Relaxed structures from a DFT study of a regular Si-O bond near the interface of amorphous Hf0.5Zr0.5O2 on amorphous SiO2

They can include metastable forms and reference structures, such as a clean host or a free molecule. Learned potentials proposed many of the starting structures, and made any amorphous part.

A reaction's end (H2Hf20O151Si35Zr20), relaxed in r2SCAN:
228
Lattice="11 0 0 0 11 0 0 0 24.4819" pbc="T T T"
O 7.06 3.739 0.078
Hf 8.029 7.367 0.133
Si 8.012 2.415 0.189
Zr 3.291 10.765 0.239
O 0.755 8.701 0.439
O 1.219 3.302 0.547
O 7.046 1.289 0.918
Hf 4.325 7.602 0.93
O 9.326 2.83 1.081
Zr 10.638 4.674 1.158
O 6.244 7.987 1.224
O 1.597 0.267 1.279
O 9.074 8.76 1.346
Hf 10.804 10.309 1.264
O 8.711 5.911 1.519
Zr 7.302 10.119 1.47
O 4.005 0.871 1.872
O 3.376 9.241 1.934
O 9.097 0.186 1.972
Zr 2.268 2.142 2.069
O 0.666 5.934 2.302
O 4.243 3.345 2.49
O 3.458 6.707 2.516
Hf 5.711 1.942 2.715
O 0.247 9.105 2.937
O 5.877 10.799 2.929
O 0.269 1.633 2.974
O 7.421 3.01 2.982
Hf 9.309 1.935 3.101
O 9.843 4.168 3.224
Hf 7.892 4.991 3.213
Hf 1.704 7.665 3.289
O 7.579 9.111 3.264
O 1.742 3.607 3.436
Zr 9.376 8.23 3.365
Zr 3.746 10.47 3.537
O 5.965 5.465 3.641
Zr 3.961 5.014 3.683
O 2.601 1.048 3.936
O 8.236 0.613 4.343
O 8.378 6.636 4.341
Zr 0.399 5.032 4.384
O 10.971 7.141 4.458
O 2.716 8.813 4.589
O 5.4 1.688 4.655
O 2.218 6.021 4.668
Zr 6.748 10.072 4.854
Hf 1.182 2.04 4.991
O 10.05 2.375 5.188
O 4.745 10.154 5.237
O 9.286 9.088 5.264
O 3.935 3.884 5.387
O 7.647 4.397 5.426
O 6.198 8.14 5.458
O 0.353 0.197 5.56
O 4.485 6.298 5.63
Zr 6.541 6.186 5.738
O 1.307 3.901 5.876
Zr 9.28 0.36 6.053
O 10.194 5.323 6.078
Hf 4.18 8.363 6.195
Zr 9.857 7.349 6.268
Hf 4.532 2.188 6.386
O 2.5 1.627 6.613
Zr 9.066 3.624 6.598
Hf 2.81 5.167 6.652
O 7.373 10.616 6.708
O 8.087 6.764 7.103
Zr 0.991 10.074 7.059
O 8.456 1.799 7.196
O 0.548 8.03 7.162
O 2.897 9.671 7.388
O 4.939 0.538 7.585
O 5.995 2.857 7.647
O 3.252 6.994 7.577
O 9.953 10.257 7.674
O 5.169 8.726 7.912
O 3.489 3.679 7.989
O 0.086 3.004 8.112
O 1.285 5.521 8.082
O 5.873 5.71 8.105
Zr 6.837 0.878 8.29
Zr 1.913 2.204 8.537
O 8.863 4.238 8.517
O 1.039 0.376 8.585
Hf 1.719 7.442 8.881
Hf 7.818 6.007 8.983
Hf 4.125 10.316 9.041
Hf 5.186 3.967 9.294
Zr 10.891 4.614 9.288
O 9.79 6.457 9.408
Hf 4.952 7.357 9.356
O 3.399 1.244 9.573
O 8.511 1.112 9.683
O 3.265 8.489 9.734
O 0.474 8.892 9.689
O 6.136 10.377 9.679
Zr 10.215 10.785 9.652
O 6.933 7.593 9.767
O 3.934 5.735 10.003
O 6.012 2.157 10.127
O 6.956 4.585 10.252
O 1.456 3.563 10.392
O 1.232 6.308 10.564
O 9.123 9.373 10.575
Hf 7.979 2.808 10.661
O 0.068 0.876 11.031
O 9.862 3.575 10.973
Zr 10.395 7.703 11.01
O 4.062 3.589 11.067
Zr 7.186 9.172 11.207
O 3.912 10.541 11.342
O 5.168 8.27 11.444
Hf 4.242 1.619 11.465
Hf 2.707 5.06 11.455
Hf 0.364 2.529 11.942
H 9.61 5.044 11.895
O 8.473 7.375 11.871
O 10.167 5.782 12.199
O 7.312 10.844 12.247
Si 4.192 9.268 12.3
O 2.435 1.865 12.439
O 7.886 2.364 12.543
H 0.005 5.322 12.463
O 0.313 8.026 12.709
O 5.442 1.564 13.004
Si 6.992 1.139 13.15
O 0.995 4.289 13.13
O 3.442 5.889 13.101
O 2.92 8.638 13.1
O 7.154 8.438 13.422
Si 8.288 7.27 13.479
O 5.072 9.803 13.594
O 0.341 1.792 13.807
Si 1.891 1.394 13.93
O 7.756 5.881 14.113
O 2.092 10.838 14.134
Si 0.051 7.645 14.249
O 9.636 4.122 14.445
O 9.45 7.848 14.449
Si 4.239 6.043 14.488
Si 5.952 8.771 14.465
Si 2.352 9.308 14.479
Si 0.226 4.558 14.589
O 5.252 7.326 14.589
O 7.363 0.876 14.705
O 5.022 4.633 14.7
O 0.408 6.156 14.743
O 2.76 2.217 14.995
O 1.005 8.648 15.075
Si 8.374 4.823 15.2
O 3.434 9.235 15.695
O 6.761 9.476 15.68
O 7.19 3.878 15.811
O 3.381 6.255 15.872
O 0.701 3.892 15.97
Si 7.532 10.913 15.968
Si 5.574 3.943 16.061
O 4.928 2.48 16.367
O 9.103 10.922 16.407
Si 3.382 2.01 16.469
O 9.041 5.589 16.457
O 3.08 0.501 16.927
O 0.259 1.433 16.967
Si 3.345 9.939 17.15
O 6.776 0.426 17.302
Si 0.884 2.93 17.252
O 5.05 4.854 17.319
Si 4.156 6.223 17.308
O 2.486 2.889 17.5
O 5.26 7.395 17.535
Si 9.952 0.669 17.579
O 4.716 9.892 17.928
Si 8.882 5.779 18.045
O 2.323 9.101 18.077
O 7.561 6.589 18.341
O 9.123 1.833 18.374
Si 6.12 10.439 18.388
O 3.066 6.506 18.473
O 0.161 3.474 18.599
O 10.147 6.602 18.595
Si 6.387 7.579 18.689
O 6.981 9.09 18.669
O 10.319 10.575 18.716
O 8.706 4.37 18.804
Si 9.671 3.142 19.166
Si 2.551 7.905 19.157
O 5.908 0.261 19.74
O 1.157 7.627 19.849
Si 10.619 7.25 19.989
O 5.838 7.166 20.159
Si 9.852 10.217 20.229
O 3.572 8.405 20.328
O 9.817 8.611 20.368
O 8.387 10.791 20.59
O 9.658 2.934 20.783
Si 6.994 0.55 20.877
O 7.194 2.138 20.936
O 10.43 6.168 21.188
Si 4.678 7.597 21.2
O 10.905 10.921 21.244
Si 8.356 2.905 21.75
O 3.929 6.313 21.837
O 7.804 4.374 22.114
O 6.337 0.05 22.256
O 5.38 8.561 22.321
Si 0.439 0.345 22.7
O 1.012 1.88 22.687
Si 10.658 6.591 22.741
O 1.045 7.497 22.653
O 5.198 4.242 22.789
O 2.598 4.129 22.875
Si 3.874 5.163 22.995
O 1.733 10.282 23.007
Si 6.116 9.744 23.147
O 8.562 2.101 23.16
Si 6.684 4.662 23.26
O 9.423 7.459 23.252
Si 1.975 2.821 23.614
O 6.753 6.201 23.649
Si 1.603 8.672 23.579
O 10.787 5.357 23.793
O 10.439 0.046 23.902
O 7.499 9.331 23.884
O 3.182 8.608 23.964
O 3.098 1.814 24.225
O 3.917 5.924 24.415
O 5.26 10.22 24.46

A reaction's end (H2Hf20O151Si35Zr20), relaxed in r2SCAN:
228
Lattice="11 0 0 0 11 0 0 0 24.4819" pbc="T T T"
O 5.219 10.198 0.015
O 6.922 3.712 0.073
Hf 7.985 7.356 0.139
Zr 3.256 10.84 0.147
Si 7.884 2.396 0.178
O 1.151 3.262 0.532
O 0.627 8.812 0.479
O 6.925 1.288 0.946
Hf 4.271 7.683 0.863
O 9.222 2.814 1.033
O 1.613 0.296 1.215
Zr 10.581 4.657 1.159
O 6.204 8.004 1.23
O 8.975 8.739 1.4
Hf 10.766 10.466 1.368
O 8.678 5.859 1.465
Zr 7.216 10.093 1.488
O 3.955 0.925 1.824
O 3.305 9.256 1.928
O 8.955 0.184 2
Zr 2.192 2.136 2.048
O 0.638 5.931 2.288
O 4.18 3.402 2.499
O 3.444 6.746 2.45
Hf 5.645 1.98 2.679
O 0.14 1.422 2.84
O 5.788 10.818 2.93
O 7.351 3.054 2.968
O 0.222 9.176 2.966
Hf 9.232 1.939 3.09
O 9.802 4.157 3.209
Hf 7.883 5.025 3.193
Hf 1.689 7.705 3.238
O 7.532 9.195 3.348
O 1.508 3.491 3.397
Zr 9.345 8.329 3.42
Zr 3.698 10.483 3.505
Zr 4.045 5.127 3.637
O 5.989 5.589 3.591
O 2.536 1.058 3.912
Zr 0.405 5.045 4.346
O 8.387 6.695 4.312
O 8.201 0.674 4.401
O 10.994 7.183 4.449
O 5.417 1.693 4.646
O 2.244 6.024 4.593
O 2.754 8.788 4.555
Zr 6.667 10.21 4.878
Hf 1.167 2.053 5.023
O 10.053 2.39 5.143
O 3.961 3.91 5.313
O 9.329 9.147 5.349
O 4.657 10.248 5.263
O 7.622 4.471 5.392
O 6.173 8.246 5.477
O 4.519 6.351 5.585
O 0.34 0.231 5.665
O 1.37 3.931 5.817
Zr 6.602 6.294 5.763
O 10.202 5.341 6.027
Zr 9.266 0.363 6.108
Hf 4.184 8.43 6.179
Hf 4.536 2.239 6.349
Zr 9.952 7.393 6.281
Zr 9.054 3.667 6.514
O 2.492 1.623 6.63
Hf 2.874 5.225 6.57
O 7.361 10.679 6.739
O 8.155 6.903 7.089
O 8.485 1.862 7.226
O 0.57 8.229 7.168
Zr 0.965 10.276 7.269
O 2.857 9.688 7.496
O 4.942 0.63 7.618
O 6.027 2.932 7.565
O 3.374 7.038 7.572
O 3.542 3.746 7.938
O 1.313 5.686 7.864
O 5.2 8.862 7.902
O 9.959 10.449 7.876
O 0.166 3.063 7.962
O 6.028 5.821 8.023
Zr 6.864 1.012 8.287
O 8.934 4.38 8.382
Zr 1.975 2.319 8.557
Hf 1.796 7.576 8.75
O 1.061 0.518 8.867
Hf 7.931 6.1 8.983
Zr 10.97 4.698 9.091
Hf 4.148 10.402 9.064
O 9.945 6.612 9.23
Hf 5.275 4.022 9.254
Hf 5.063 7.462 9.312
O 3.458 1.346 9.638
O 8.533 1.108 9.744
O 6.201 10.461 9.66
O 7.059 7.683 9.817
O 3.336 8.523 9.754
O 0.56 8.995 9.768
O 4.173 5.777 9.896
Zr 10.277 10.867 9.914
O 6.118 2.25 10.055
O 1.506 3.622 10.227
O 7.041 4.641 10.175
O 1.327 6.329 10.34
Hf 8.064 2.882 10.643
O 9.931 3.709 10.7
O 9.233 9.3 10.858
Zr 10.556 7.61 10.958
O 4.095 3.681 11.076
Zr 7.189 9.391 11.083
O 4.081 10.637 11.346
O 10.849 1.102 11.352
Hf 2.896 5.327 11.408
O 5.223 8.346 11.38
Hf 4.119 1.729 11.576
O 8.954 6.557 11.786
Hf 0.389 2.91 11.889
Si 4.272 9.333 12.289
O 7.383 10.919 12.313
O 7.928 2.482 12.549
O 2.335 1.687 12.57
O 0.6 7.164 12.599
O 1.761 4.308 12.742
O 5.481 1.637 12.982
O 3.644 6.229 13.049
O 2.871 8.965 13.021
H 9.259 3.778 13.146
O 7.41 8.105 13.07
Si 7.036 1.242 13.169
O 10.176 4.103 13.176
Si 8.46 6.828 13.285
H 1.543 4.844 13.532
O 5.291 9.644 13.547
Si 1.703 1.321 14.044
O 0.442 2.38 14.102
O 7.789 5.595 14.108
O 1.267 10.761 14.11
Si 0.215 7.004 14.152
Si 6.333 8.617 14.224
O 9.638 7.382 14.254
Si 2.057 9.354 14.386
Si 4.352 6.195 14.5
O 5.589 7.257 14.624
O 7.421 0.976 14.722
O 4.814 4.65 14.743
O 0.473 5.485 14.712
Si 10.795 3.899 14.851
O 1.075 8.172 14.883
O 2.755 1.664 15.182
O 7.224 9.372 15.329
O 9.244 3.752 15.366
Si 8.122 4.883 15.551
O 3.102 9.611 15.585
Si 7.687 10.856 15.845
O 3.531 6.599 15.872
Si 5.277 3.966 16.15
O 6.864 4.139 16.207
O 4.905 2.413 16.314
O 0.528 3.65 16.3
O 9.232 10.915 16.336
Si 3.437 1.844 16.631
O 8.664 5.993 16.603
Si 3.379 9.901 17.137
O 6.802 0.126 17.167
O 0.414 1.153 17.183
O 3.478 0.464 17.417
O 4.479 4.684 17.362
Si 4.136 6.261 17.36
Si 0.929 2.689 17.505
O 4.845 9.385 17.537
Si 9.991 0.509 17.641
O 2.533 2.765 17.592
O 5.591 6.91 17.652
O 2.321 9.201 18.123
Si 8.942 5.793 18.183
Si 6.12 10.109 18.205
O 9.146 1.687 18.386
O 3.101 6.71 18.505
O 8.97 4.239 18.557
O 10.279 6.585 18.608
O 7.053 8.853 18.629
O 10.182 10.361 18.76
O 0.29 3.106 18.936
Si 6.507 7.346 18.905
O 7.759 6.387 19.071
Si 9.695 2.978 19.21
Si 2.535 8.046 19.238
O 5.784 10.971 19.528
O 1.148 7.749 19.931
Si 10.643 7.235 20.04
O 5.744 7.189 20.309
Si 9.699 10.11 20.288
O 3.547 8.537 20.42
O 9.742 8.511 20.483
O 8.202 10.637 20.573
Si 6.774 0.361 20.739
O 6.958 1.956 20.843
O 9.407 2.845 20.796
O 10.489 6.114 21.207
Si 4.554 7.607 21.295
O 10.674 10.925 21.299
Si 8.07 2.768 21.7
O 3.724 6.317 21.797
O 7.532 4.247 22.041
O 6.068 10.872 22.107
O 5.256 8.407 22.536
O 0.868 1.913 22.649
Si 0.28 0.384 22.722
O 0.971 7.527 22.727
O 5.021 4.279 22.831
Si 10.625 6.57 22.763
O 2.431 4.173 22.859
Si 3.7 5.205 22.989
O 1.582 10.33 22.981
O 8.304 2.004 23.127
O 9.354 7.406 23.239
Si 6.036 9.681 23.17
Si 6.533 4.639 23.263
Si 1.864 2.828 23.562
Si 1.467 8.754 23.62
O 6.708 6.166 23.666
O 10.758 5.336 23.807
O 7.456 9.341 23.86
O 10.345 0.149 23.989
O 3.059 8.718 23.963
O 3.044 1.829 24.078
O 3.769 6.014 24.378

A reaction's end (H2Hf20O151Si35Zr20), relaxed in r2SCAN:
228
Lattice="11 0 0 0 11 0 0 0 24.4819" pbc="T T T"
O 7.061 3.717 0.09
Hf 8.029 7.362 0.148
Si 8.006 2.39 0.211
Zr 3.294 10.769 0.264
O 0.769 8.701 0.475
O 1.225 3.305 0.563
O 7.032 1.27 0.938
Hf 4.318 7.594 0.947
O 9.323 2.804 1.099
Zr 10.611 4.662 1.167
O 6.239 7.987 1.241
O 1.578 0.281 1.29
Hf 10.796 10.316 1.277
O 9.052 8.744 1.388
O 8.694 5.854 1.475
Zr 7.277 10.108 1.493
O 3.973 0.877 1.905
O 3.38 9.253 1.943
O 9.081 0.17 1.998
Zr 2.236 2.148 2.105
O 0.618 5.949 2.311
O 4.212 3.348 2.507
O 3.41 6.696 2.504
Hf 5.68 1.946 2.724
O 5.841 10.799 2.943
O 0.245 1.617 3.007
O 7.393 3.01 2.981
O 0.241 9.143 2.962
Hf 9.283 1.924 3.121
O 9.804 4.16 3.236
Hf 7.854 4.997 3.19
Hf 1.675 7.676 3.288
O 7.554 9.152 3.313
O 1.7 3.623 3.436
Zr 9.359 8.294 3.422
O 5.921 5.485 3.618
Zr 3.715 10.478 3.564
Zr 3.913 5.017 3.699
O 2.575 1.063 3.993
O 8.338 6.67 4.291
O 8.2 0.625 4.379
Zr 0.36 5.055 4.359
O 10.948 7.181 4.479
O 2.732 8.79 4.579
O 5.359 1.684 4.656
O 2.177 6.032 4.667
Zr 6.695 10.125 4.887
Hf 1.131 2.03 5.046
O 10.007 2.342 5.194
O 9.27 9.117 5.342
O 4.692 10.194 5.282
O 3.836 3.874 5.391
O 7.607 4.437 5.378
O 6.136 8.183 5.47
O 4.45 6.297 5.635
O 0.306 0.184 5.655
Zr 6.497 6.227 5.688
O 1.22 3.915 5.867
O 10.144 5.355 6.031
Zr 9.232 0.372 6.109
Hf 4.135 8.374 6.217
Zr 9.835 7.356 6.302
Hf 4.419 2.158 6.365
Zr 9.028 3.657 6.53
O 2.391 1.626 6.695
Hf 2.707 5.168 6.659
O 7.327 10.659 6.742
O 8.017 6.823 7.079
O 8.414 1.851 7.228
O 0.485 8.066 7.244
Zr 0.928 10.107 7.194
O 2.868 9.734 7.365
O 5.897 2.933 7.516
O 3.128 7.03 7.533
O 4.916 0.569 7.613
O 9.883 10.367 7.818
O 3.368 3.684 7.995
O 5.117 8.726 7.987
O 0.021 2.977 8.111
O 1.199 5.508 8.105
O 5.766 5.794 8.114
Zr 6.818 1.028 8.29
O 8.838 4.359 8.362
Zr 1.8 2.216 8.678
O 1.023 0.347 8.758
Hf 7.769 6.018 8.946
Hf 1.659 7.378 8.931
Hf 4.049 10.328 9.011
Hf 5.09 4.024 9.176
Zr 10.748 4.583 9.32
O 9.716 6.486 9.415
Hf 4.864 7.334 9.421
O 3.407 1.264 9.628
O 3.181 8.513 9.726
O 6.088 10.459 9.745
O 8.378 1.137 9.831
O 0.433 8.874 9.755
Zr 10.145 10.778 9.803
O 5.938 2.229 9.925
O 6.913 7.535 9.926
O 3.693 5.781 9.987
O 6.875 4.575 10.112
O 1.262 3.498 10.442
O 1.048 6.228 10.626
O 9.046 9.2 10.645
Hf 7.696 2.826 10.942
O 9.552 3.742 10.89
O 4.046 3.602 10.995
Zr 10.394 7.633 11.049
O 0.02 0.983 11.072
Zr 7.054 9.293 11.078
Hf 4.367 1.633 11.392
O 5.096 8.252 11.39
O 3.935 10.567 11.37
Hf 2.519 4.908 11.49
Hf 10.763 2.575 12.124
O 9.026 6.578 12.252
Si 4.188 9.268 12.284
O 6.261 1.747 12.396
O 7.723 10.578 12.446
H 7.527 5.097 12.467
O 2.786 1.905 12.557
O 8.762 1.977 12.601
O 7.191 4.209 12.661
O 0.362 8.018 12.717
O 0.885 4.246 13.034
Si 7.547 1.001 13.112
O 3.409 5.764 13.088
H 6.368 4.29 13.176
O 7.254 8.133 13.167
O 2.99 8.636 13.161
O 5.269 9.763 13.443
Si 8.468 7.144 13.638
O 0.425 1.764 13.819
Si 1.988 1.434 13.884
O 2.158 10.859 14.101
Si 0.118 7.693 14.265
Si 6.125 8.652 14.256
O 9.617 4.156 14.391
Si 4.254 6.011 14.428
Si 0.223 4.586 14.509
O 5.256 7.31 14.455
O 9.534 7.967 14.54
Si 2.419 9.354 14.515
O 7.787 6.021 14.588
O 7.41 0.902 14.71
O 5.117 4.62 14.67
O 0.409 6.171 14.698
O 2.754 2.206 15.07
O 1.093 8.657 15.107
Si 8.438 4.749 15.361
O 6.974 9.366 15.442
O 3.51 9.319 15.718
O 3.421 6.238 15.816
O 7.214 3.799 15.882
O 0.708 3.905 15.892
Si 7.6 10.828 15.897
Si 5.597 3.923 16.083
O 4.916 2.485 16.405
O 9.139 10.905 16.416
Si 3.36 2.026 16.539
O 9.245 5.263 16.651
O 0.24 1.476 16.958
O 3.1 0.527 17.056
O 6.727 0.287 17.166
Si 0.851 2.985 17.212
Si 3.366 9.955 17.202
O 5.059 4.861 17.302
Si 4.168 6.229 17.265
O 2.447 2.94 17.525
O 5.267 7.4 17.484
Si 9.96 0.69 17.587
O 4.708 9.848 18.026
O 2.319 9.083 18.071
Si 8.9 5.701 18.159
O 7.545 6.521 18.18
O 9.101 1.844 18.377
O 3.072 6.497 18.422
Si 6.152 10.384 18.36
O 0.097 3.529 18.552
Si 6.413 7.534 18.627
O 7.028 9.04 18.618
O 10.106 6.619 18.67
O 10.349 10.608 18.729
O 8.665 4.376 19.044
Si 2.569 7.881 19.142
Si 9.664 3.126 19.216
O 6.021 0.281 19.667
O 1.192 7.576 19.856
Si 10.647 7.255 20.038
O 5.881 7.134 20.109
Si 9.908 10.239 20.248
O 3.61 8.364 20.3
O 9.888 8.636 20.407
O 8.44 10.789 20.619
O 9.713 2.844 20.826
Si 7.04 0.542 20.867
O 7.226 2.13 20.956
O 10.442 6.173 21.229
Si 4.724 7.564 21.169
O 10.966 10.944 21.249
Si 8.397 2.869 21.783
O 3.975 6.282 21.811
O 7.864 4.346 22.147
O 6.334 0.015 22.21
O 5.413 8.531 22.296
Si 0.462 0.352 22.723
O 1.026 1.887 22.717
O 1.057 7.502 22.68
O 5.234 4.226 22.78
Si 10.672 6.596 22.78
O 2.628 4.125 22.892
Si 3.913 5.151 22.988
O 1.75 10.284 23.041
Si 6.121 9.729 23.133
O 8.565 2.058 23.19
Si 6.717 4.644 23.265
O 9.446 7.471 23.292
Si 1.996 2.825 23.639
O 6.782 6.187 23.64
Si 1.614 8.673 23.611
O 10.802 5.349 23.811
O 10.442 0.032 23.903
O 7.494 9.326 23.895
O 3.193 8.599 23.981
O 3.115 1.813 24.242
O 3.961 5.926 24.401
O 5.253 10.224 24.432

A reaction's end (H2Hf20O151Si35Zr20), relaxed in r2SCAN:
228
Lattice="11 0 0 0 11 0 0 0 24.4819" pbc="T T T"
O 6.961 3.731 0.014
O 5.246 10.222 0.034
Si 7.928 2.419 0.143
Hf 8.001 7.37 0.144
Zr 3.279 10.834 0.172
O 1.177 3.278 0.546
O 0.648 8.818 0.487
O 6.967 1.309 0.904
Hf 4.292 7.673 0.892
O 9.246 2.842 1.031
O 1.643 0.289 1.244
Zr 10.609 4.662 1.171
O 6.222 8 1.224
O 9.008 8.767 1.383
Hf 10.789 10.469 1.387
O 8.695 5.896 1.501
Zr 7.248 10.114 1.477
O 3.987 0.923 1.839
O 3.344 9.262 1.944
O 8.975 0.201 1.998
Zr 2.224 2.139 2.058
O 0.663 5.93 2.302
O 4.198 3.4 2.503
O 3.463 6.745 2.481
Hf 5.671 1.981 2.683
O 0.16 1.438 2.835
O 5.841 10.826 2.928
O 7.375 3.054 2.967
O 0.233 9.162 2.974
Hf 9.252 1.946 3.092
O 9.826 4.158 3.216
Hf 7.906 5.021 3.213
Hf 1.704 7.699 3.266
O 7.552 9.159 3.32
O 1.543 3.496 3.417
Zr 9.361 8.291 3.393
Zr 3.739 10.491 3.514
O 6.008 5.559 3.622
Zr 4.051 5.11 3.665
O 2.556 1.052 3.913
O 8.41 6.674 4.347
O 8.22 0.663 4.388
Zr 0.418 5.039 4.366
O 0.001 7.168 4.454
O 5.394 1.695 4.635
O 2.253 6.017 4.619
O 2.753 8.799 4.576
Zr 6.721 10.155 4.875
Hf 1.192 2.049 5.025
O 10.074 2.39 5.154
O 4.717 10.198 5.242
O 3.95 3.891 5.326
O 9.327 9.13 5.316
O 7.665 4.439 5.419
O 6.214 8.196 5.483
O 0.358 0.214 5.596
O 4.538 6.313 5.606
O 1.356 3.924 5.847
Zr 6.611 6.248 5.78
Zr 9.292 0.36 6.085
O 10.226 5.341 6.065
Hf 4.209 8.39 6.176
Zr 9.932 7.383 6.274
Hf 4.538 2.218 6.365
O 2.504 1.622 6.625
Zr 9.098 3.654 6.56
Hf 2.867 5.187 6.605
O 7.4 10.651 6.733
O 8.165 6.843 7.115
Zr 1.018 10.188 7.142
O 8.501 1.841 7.21
O 0.591 8.143 7.169
O 2.918 9.678 7.414
O 3.334 7.021 7.547
O 4.978 0.583 7.577
O 6.037 2.904 7.584
O 10.005 10.376 7.792
O 3.549 3.7 7.948
O 5.223 8.796 7.907
O 0.164 3.021 8.033
O 1.344 5.598 7.97
O 6.017 5.779 8.054
Zr 6.88 0.991 8.278
O 8.926 4.283 8.475
Zr 1.97 2.258 8.59
O 1.133 0.405 8.73
Hf 1.785 7.497 8.795
Hf 7.934 6.055 9.006
Hf 4.144 10.355 9.015
Zr 10.975 4.644 9.199
Hf 5.278 3.993 9.267
O 9.933 6.54 9.294
Hf 5.066 7.409 9.329
O 3.505 1.298 9.586
O 8.559 1.096 9.715
O 3.331 8.487 9.722
O 6.195 10.448 9.657
O 7.079 7.645 9.822
O 0.561 8.934 9.761
Zr 10.314 10.798 9.804
O 4.116 5.745 9.903
O 6.14 2.214 10.07
O 7.033 4.618 10.214
O 1.555 3.613 10.286
O 1.287 6.296 10.441
Hf 8.12 2.878 10.621
O 9.969 3.701 10.841
O 9.229 9.277 10.806
Zr 10.544 7.608 10.993
O 0.03 1.081 11.067
O 4.135 3.621 11.062
Zr 7.201 9.385 11.063
O 5.247 8.291 11.342
O 4.033 10.557 11.31
Hf 2.846 5.189 11.395
Hf 4.262 1.658 11.502
O 8.983 6.56 11.896
Hf 0.428 2.768 11.983
Si 4.288 9.263 12.24
O 7.474 10.905 12.29
O 2.5 1.631 12.483
O 8.031 2.456 12.55
O 0.543 7.359 12.688
O 1.754 4.201 12.86
O 5.574 1.613 12.959
O 3.601 6.106 13.018
O 7.365 8.148 13.049
O 3.022 8.692 13.067
Si 7.122 1.218 13.155
H 9.298 3.522 13.342
Si 8.447 6.936 13.347
O 10.172 3.972 13.393
O 5.31 9.698 13.463
H 2.133 4.171 13.743
O 0.351 1.83 13.764
Si 1.764 1.116 13.863
O 1.495 10.54 13.912
O 7.772 5.731 14.21
Si 0.135 7.232 14.229
Si 6.272 8.636 14.192
O 9.56 7.63 14.311
Si 2.231 9.209 14.397
Si 4.294 6.183 14.467
O 5.504 7.276 14.542
O 7.472 0.946 14.718
O 4.74 4.638 14.744
O 0.264 5.761 14.888
Si 10.625 4.289 14.965
O 1.133 8.21 15.021
O 2.695 1.563 15.094
O 7.126 9.348 15.347
O 3.254 9.533 15.604
O 9.209 4.071 15.683
Si 7.965 5.09 15.694
O 0.648 3.49 15.89
O 3.509 6.605 15.86
Si 7.626 10.821 15.853
Si 5.183 3.97 16.16
O 6.763 4.19 16.229
O 4.83 2.414 16.267
O 9.15 10.802 16.398
Si 3.368 1.803 16.53
O 8.362 6.224 16.773
O 6.691 0.138 17.133
O 0.316 1.147 17.094
Si 3.367 9.889 17.167
Si 0.851 2.681 17.278
O 3.449 0.461 17.377
O 4.39 4.694 17.372
Si 4.119 6.287 17.354
O 2.442 2.742 17.461
Si 9.929 0.493 17.634
O 5.601 6.896 17.631
O 4.78 9.375 17.725
O 2.244 9.23 18.112
Si 6.096 10.144 18.247
O 9.066 1.699 18.316
Si 8.765 5.855 18.301
O 3.115 6.782 18.504
O 0.128 3.288 18.594
O 8.728 4.272 18.555
O 7.055 8.887 18.615
O 10.171 6.542 18.657
O 10.196 10.419 18.804
Si 6.443 7.408 18.917
Si 9.594 3.034 19.078
Si 2.479 8.086 19.237
O 7.667 6.456 19.283
O 5.817 0.023 19.566
O 1.093 7.704 19.875
Si 10.592 7.226 20.059
O 5.585 7.318 20.259
Si 9.715 10.131 20.325
O 9.733 8.53 20.498
O 3.398 8.607 20.485
O 8.224 10.662 20.614
O 9.459 2.879 20.691
Si 6.808 0.408 20.775
O 7.013 2 20.845
O 10.472 6.121 21.24
Si 4.456 7.693 21.316
O 10.706 10.925 21.334
Si 8.155 2.814 21.661
O 3.688 6.373 21.836
O 7.609 4.29 21.999
O 6.097 10.938 22.146
O 5.233 8.479 22.52
Si 0.318 0.397 22.748
O 0.909 1.925 22.662
O 0.992 7.548 22.72
O 5.072 4.33 22.757
Si 10.644 6.595 22.786
O 2.48 4.177 22.877
Si 3.739 5.224 22.992
O 1.621 10.342 23.006
O 8.407 2.06 23.093
Si 6.585 4.67 23.208
Si 6.046 9.717 23.177
O 9.389 7.446 23.265
Si 1.9 2.839 23.583
O 6.756 6.193 23.625
Si 1.492 8.76 23.633
O 10.782 5.361 23.828
O 7.464 9.349 23.853
O 10.382 0.17 24.013
O 3.081 8.706 23.987
O 3.067 1.837 24.117
O 3.835 5.995 24.401
